Computed values

1. gaseous TiF4, name: titanium tetrafluoride: binary-encounter-Bethe (BEB) theory on Hartree-Fock orbitals with an ωB97M-V threshold (remark: not checked against measurements; Hartree-Fock's electronic state may differ from DFT's) σ_ion (total, electron impact, 20 eV) 0.475 Å², σ_ion (total, electron impact, 30 eV) 2.47 Å², σ_ion (total, electron impact, 50 eV) 4.72 Å², σ_ion (total, electron impact, 70 eV) 5.80 Å², σ_ion (total, electron impact, 100 eV) 6.42 Å², σ_ion (total, electron impact, 200 eV) 6.15 Å²
2. gaseous AsF5, name: arsenic pentafluoride: binary-encounter-Bethe (BEB) theory on Hartree-Fock orbitals with an ωB97M-V threshold (remark: not checked against measurements; its ionization threshold is unsure) σ_ion (total, electron impact, 20 eV) 0.331 Å², σ_ion (total, electron impact, 30 eV) 2.34 Å², σ_ion (total, electron impact, 50 eV) 4.96 Å², σ_ion (total, electron impact, 70 eV) 6.23 Å², σ_ion (total, electron impact, 100 eV) 6.94 Å², σ_ion (total, electron impact, 200 eV) 6.64 Å²